Calculated properties

reaction Rh(cod)(Cp)* → Rh(cyclo[CCH2CH2CHCHCH2CH2CH])(Cp)* + H* on Rh(211) precovered with 7.9 O per nm², 1.78 nm² cell, cod: 1,5-cyclooctadiene | harmonic transition-state theory on rev-vdW-DF2 (remark: this method missed its lab check on clean surfaces' barriers; the barrier may be too high, as the path starts above the reactants' lowest state; the layer rearranges into a higher form than its reference, and a lower one may exist; may be too fast, as any rise to the separated fragments isn't counted) | common logarithm of the reaction probability per surface collision from the gas phase at 300 °C, layer blocking not included -4.0
Ir(Me-amd)(CO)2(ads) → Ir(CH3NC(CH3)NCH2)(CO)2(ads) + H(ads) on the Ir(111) surface precovered with 11.2 Al atoms per nm², 1.61 nm² cell, Me-amd: N,N'-dimethylacetamidinate | harmonic transition-state theory on RPBE//rev-vdW-DF2 (remark: the barrier may be far too high, as the path may not begin at the reactant's lowest pose; the search may have missed a lower arrangement of the layer; only an estimate, as no saddle converged; may be too fast, as any rise to the separated fragments isn't counted) | log10 of the reaction probability per gas-surface collision at 300 °C -2.1